Simulation summary

CaZnSn intermetallic in Pnma was studied in HSEsol, where its near-Fermi-level density of states (DOS, window half-width ≈ 0.4 eV) equals 0.176 states/eV per atom.
A substitutional Na impurity at the Ti site (6-fold site) in ε-TiO (1 in 18) was studied in hybrid DFT (HSE06), where its near-Fermi-level density of states (DOS, window half-width ≈ 0.4 eV) equals 0.162 states/eV per atom.